DFT results

We ran r2SCAN + Landauer transport on the asymmetric 26.5° grain boundary (7 -12 4)/(-13 -6 2) (Σ19) in bcc Mo (remark: this method missed its lab check) and found that its specific resistance (resistance × area) is 0.938 fΩ m², its average electron reflection coefficient, incident from the (7 $\bar{1}$2 4) grain is 52.8 %, its average electron reflection coefficient, incident from the ($\bar{1}$3 $\bar{6}$ 2) grain is 53.4 % and its Landauer G/A is 0.5662 ×10¹⁵ S/m². When the fcc-Ir Σ5 [001]/(210) STGB is calculated with PBEsol + Landauer transport (remark: the same calculation in r2SCAN missed its lab check), the specific resistance (resistance × area) is 0.450 fΩ m², the average reflection probability R is 48.2 % and the Landauer G/A is 1.070 ×10¹⁵ S/m².